DFT results

crystal, case, functional, remark, gallium-71 quadrupolar coupling C_Q [MHz]
amorphous In-Ga oxide (In:Ga = 1:5), "Ga atom (bonded to 4 O; 2.89 Å from the defect) at an O vacancy with one H 4.1 Å away (charge +1; as H on metal; the missing O was bonded to 3 Ga; the metals nearest to the vacant site are Ga at 2.2 Å, Ga at 2.6 Å, Ga at 2.9 Å, Ga at 3.1 Å and Ga at 3.1 Å)", LAK on r²SCAN geometries, such values missed their lab check; a learned potential made the glass, 14.7
amorphous Ga-Zn oxide (Ga:Zn = 5:1), "Ga atom (bonded to 5 O; to 4 O without the defect; 3.65 Å from the defect) at interstitial H (charge -1; as H on metal; nearest metals Ga at 1.5 Å, Zn at 2.0 Å, Ga at 3.0 Å, Ga at 3.3 Å and Ga at 3.3 Å)", HSE06 on r²SCAN geometries, such values missed their lab check; a learned potential made the glass; usually not the lowest form at this charge; includes a lasting rearrangement of the glass, 26.4
Ga₂O₃ in the amorphous state, "Ga atom (bonded to 5 O; 2.42 Å from the defect) at interstitial H (charge +1; as a hydroxyl; nearest metals Ga at 2.4 Å, Ga at 2.4 Å, Ga at 2.6 Å, Ga at 2.7 Å and Ga at 3.4 Å)", LAK on r²SCAN geometries, such values missed their lab check; a learned potential made the glass, 15.5
amorphous gallium-zinc oxide (2:1 Ga:Zn), "Ga atom (bonded to 4 O at 1.82 to 1.86 Å) (the 3rd highest in coupling of 4 such), quenched structure 8, no defects", r²SCAN with semicore states, "such values missed their lab check; a learned potential made the glass; the sign means little, as η is near 1", 12.5
amorphous indium-gallium oxide (1:2 In:Ga), "Ga atom (bonded to 4 O at 1.82 to 1.91 Å) (the higher in coupling of 2 such), quenched structure 3, no defects", LAK on r²SCAN geometries, "such values missed their lab check; a learned potential made the glass; the sign means little, as η is near 1", 17.6